Calculated properties

## amorphous In-Ga-Zn oxide (In:Ga:Zn = 4:2:3), In atom (bonded to 5 O; 2.58 Å from the defect) at interstitial H (charge +1; as a hydroxyl; nearest metals In at 2.6 Å, In at 2.6 Å, In at 2.7 Å, Ga at 2.8 Å and In at 3.0 Å)
HSE06 on r2SCAN geometries results
remark: such values missed their lab check, which had only other elements; a learned potential made the glass
¹¹⁵In NMR quadrupolar coupling parameter C_Q: 243 MHz

## amorphous In2O3, In atom (bonded to 5 O; 3.93 Å from the defect) at interstitial H (charge +1; as a hydroxyl; nearest metals In at 2.4 Å, In at 2.4 Å, In at 2.8 Å, In at 2.9 Å and In at 3.3 Å)
LAK on r2SCAN geometries results
remark: such values missed their lab check, which had only other elements; a learned potential made the glass
¹¹⁵In NMR quadrupolar coupling parameter C_Q: 209 MHz

## amorphous indium gallium oxide with an atomic In:Ga ratio of 3:1, In atom (bonded to 6 O at 2.11 to 2.43 Å), pristine structure from quench run 1
HSE06 on r2SCAN geometries results
remark: such values missed their lab check, which had only other elements; a learned potential made the glass; the sign means little, as η is near 1
¹¹⁵In NMR quadrupolar coupling parameter C_Q: -196 MHz

## low-density amorphous structure of InGaZnO4 at 4.75 grams per cubic centimetre, In atom (bonded to 6 O; 3.72 Å from the defect) at interstitial H (charge -1; as a hydroxyl; nearest metals Zn at 2.4 Å, Zn at 2.4 Å, Zn at 2.5 Å, Zn at 2.5 Å and Ga at 2.6 Å)
LAK on r2SCAN geometries results
remark: such values missed their lab check, which had only other elements; a learned potential made the glass; it may ionize in a larger cell; metals trap two of the electrons, and in HSE06 such forms are almost never as stable as charge +1
¹¹⁵In NMR quadrupolar coupling parameter C_Q: 231 MHz